First-principles data

At the LAK on r2SCAN geometries level, a Ga atom (with a share of the trapped electrons; neighbours O at 1.87, 1.88 and 1.93 Å; nearest metal In at 2.95 Å; 3.69 Å from the defect) at interstitial H (charge -1; as a hydroxyl; nearest metals Ga at 2.2 Å, Ga at 2.5 Å, Ga at 2.7 Å, Zn at 2.8 Å and In at 3.0 Å) in InGaZnO4 (amorphous) (remark: such values missed their lab check; a learned potential made the glass; metals trap two of the electrons, and in HSE06 such forms are almost never as stable as charge +1; includes a lasting rearrangement of the glass) shows a ⁷¹Ga quadrupolar coupling constant C_Q of 15.0 MHz and an asymmetry parameter η of the electric field gradient tensor of 0.29.